Calculated properties

| formula | system | method | remark | Eb (positive = bound) vs. 2 isolated interstitial F atoms 7.0 Å into a-InGaZnO4, EF at the VBM of a-InGaZnO4 [eV] |
|---|---|---|---|---|
| V_O–2F complex near the a-SiO2/a-InGaZnO4 interface in model 2 | 1.2 Å into the amorphous InGaZnO4 from interface 1 | DFT-HSE06 | one site in one model; the defect moves or rebonds away from this site; a nearby site is lower; a lower state of another sort isn't counted; a lower structure may be missing; not checked against measurements | 2.04 |